Computed values

[DFT-PBE] iron cobalt boride (FeCoB) (space group #57), +1.5% axial strain in the [001] direction: calculated band gap = 0.00 eV
[DFT-PBEsol] gallium aluminum nitride (Ga4AlN5) (space group #160), [1-100]–[0001] shear strain: +2.25%: mean distance to the closest neighbouring atom = 1.926 Å, shortest Al–X distance (X in the first shell) = 1.889 Å, first-shell Al bond distance (max.) = 1.925 Å